Task: estimate the r²SCAN+rVV10 result for the (111) surface of Ti5SnTe2 in I4/mcm.
Answer: work function Φ 4.03 eV

Task: estimate the DFT (r2SCAN) result for the (40-41) surface of Fe3Ni in R-3m.
Answer: work function Φ 3.95 eV

Task: estimate the DFT (r2SCAN) result for the (01-18) surface of TiTaReOs in R-3m.
Answer: work function Φ 4.81 eV

Task: estimate the DFT (r2SCAN) result for the (01-12) surface of divanadium carbide in P-3m1.
Answer: work function Φ 3.99 eV

Q: What does DFT (r2SCAN) give for the (213) surface of Pd2AgCd in I4/mmm?
A: The work function Φ is 4.47 eV.

Q: What does DFT (r2SCAN) give for the (111) surface of Li2SiSb in P4/mmm?
A: The work function Φ is 3.95 eV.

Task: estimate the DFT (r2SCAN) result for the (110) surface of Ca2Pd2Sn in C2/c.
Answer: work function Φ 2.41 eV

Q: What does DFT (PBEsol) give for the (10-10) surface of Ti2NbC2N in P63/mmc?
A: The work function Φ is 3.53 eV.

Task: estimate the DFT (r2SCAN) result for the (201) surface of BaMgAg4 in Cmmm.
Answer: work function Φ 2.99 eV

Task: estimate the r²SCAN+rVV10 result for the (01-15) surface of Ca2PtInGaAs3 in P-3m1.
Answer: work function Φ 3.93 eV

Task: estimate the r²SCAN+rVV10 result for the (102) surface of Ba2BiF2 in I4/mmm.
Answer: work function Φ 2.78 eV

Task: estimate the DFT (r2SCAN) result for the (01-16) surface of Sc6AlB8O3 in P-3m1.
Answer: work function Φ 3.25 eV

Q: What does r²SCAN+rVV10 give for the (100) surface of Ti6PbTe in Pm-3?
A: The work function Φ is 3.77 eV.

Q: What does DFT (r2SCAN) give for the (120) surface of Ti2MoSi in Ama2?
A: The work function Φ is 3.74 eV.

Task: estimate the DFT (r2SCAN) result for the (010) surface of Cu4In2Sn in Cmcm.
Answer: work function Φ 4.23 eV

Q: What does DFT (r2SCAN) give for the (021) surface of TaW2B in Cmcm?
A: The work function Φ is 4.64 eV.

Q: What does DFT (r2SCAN) give for the (210) surface of Pd2Ga in Pnma?
A: The work function Φ is 4.70 eV.

Q: What does DFT (r2SCAN) give for the (001) surface of ZnSb2 in I41/amd?
A: The work function Φ is 3.97 eV.

Task: estimate the DFT (r2SCAN) result for the (010) surface of Fe3Al2Si3 in P-1 (no spin).
Answer: work function Φ 4.79 eV

Q: What does DFT (r2SCAN) give for the (110) surface of CrPd in Cmcm?
A: The work function Φ is 4.42 eV.

Task: estimate the DFT (r2SCAN) result for the (10-12) surface of Sc2WB6 in R-3m.
Answer: work function Φ 4.15 eV

Task: estimate the r²SCAN+rVV10 result for the (100) surface of Pd2Pt in C2/m.
Answer: work function Φ 5.46 eV

Q: What does DFT (r2SCAN) give for the (001) surface of CsSc2Te4 in P2/m?
A: The work function Φ is 2.49 eV.

Task: estimate the DFT (r2SCAN) result for the (102) surface of Zr6ReOs2 in I4/mcm.
Answer: work function Φ 3.76 eV

Q: What does DFT (r2SCAN) give for the (11-20) surface of Ti5Si3C in P63/mcm?
A: The work function Φ is 4.64 eV.

Task: estimate the DFT (PBEsol) result for the (210) surface of Ba2Pd in P4/mmm.
Answer: work function Φ 2.46 eV

Q: What does DFT (r2SCAN) give for the (111) surface of Ir3Ge7 in Im-3m?
A: The work function Φ is 4.41 eV.

Q: What does r²SCAN+D4 give for the (01-11) surface of Li6BiTe2 in P-3m1?
A: The work function Φ is 3.86 eV.

Q: What does DFT (r2SCAN) give for the (10-11) surface of Li2NiPt3 in P-62m?
A: The work function Φ is 3.94 eV.

Task: estimate the DFT (r2SCAN) result for the (110) surface of HfTiN2 in P4/mmm.
Answer: work function Φ 2.29 eV

Q: What does DFT (r2SCAN) give for the (10-10) surface of TiNbN2 in P63/mmc?
A: The work function Φ is 3.44 eV.

Q: What does DFT (r2SCAN) give for the (11-20) surface of Sc3Ni2AuSnSb2 in P3m1 (NM calculation)?
A: The work function Φ is 4.06 eV.